* a regular Si-Si bond with added N near the interface of SiO2 on Si(001), 0.2 Å into the amorphous SiO2 from interface 2: HISS (remark: one site in one model; its rebonding leaves an atom further out short of a bond; not checked against measurements) binding energy (positive if bound) relative to a free N atom (Fermi level at the CBM of Si) 4.94 eV
* missing O atom with N added, near the boundary of amorphous Al₂O₃ on amorphous In₃GaZn₂O₈, a-In₃GaZn₂O₈ side of interface 1, d = 2.6 Å: HSE06 (remark: one site in one model; the defect moves or rebonds away from this site; a lower structure may be missing; includes a wider rearrangement of the stack; an unsure charge correction; not checked against measurements) binding energy (positive if bound) relative to a free N atom (Fermi level at the VBM of amorphous In3GaZn2O8) 8.62 eV, binding energy (positive if bound) relative to a free N atom (Fermi level at mid-gap of amorphous In3GaZn2O8) 5.22 eV
* regular Si-Si bond with added N near the interface of SiO₂ on Si₀.₇₅Ge₀.₂₅(001) strained to Si, in the Si₀.₇₅Ge₀.₂₅, 1.6 Å away from interface 1: r2SCAN (remark: one site in one model; the defect moves or rebonds away from this site; not checked against measurements) binding energy (positive if bound) relative to a free N atom (charge +1 before and after) 7.92 eV, binding energy (positive if bound) relative to a free N atom (Fermi level at the VBM of Si0.75Ge0.25) 6.60 eV, binding energy (positive if bound) relative to a free N atom (Fermi level at mid-gap of Si0.75Ge0.25) 6.32 eV
* missing O atom with N added, near the boundary of amorphous HfO₂ on amorphous In₃GaZn₂O₈, a-In₃GaZn₂O₈ side of interface 2, d = 0.5 Å: HISS (remark: one site in one model; the defect moves or rebonds away from this site; a lower structure may be missing; not checked against measurements) binding energy (positive if bound) relative to a free N atom (Fermi level at the VBM of amorphous In3GaZn2O8) 7.61 eV, binding energy (positive if bound) relative to a free N atom (Fermi level at mid-gap of amorphous In3GaZn2O8) 2.83 eV